First-principles data

[HSE06+D3] monoclinic C12GeSi11 (space group Pm): formation energy = -0.29 eV/atom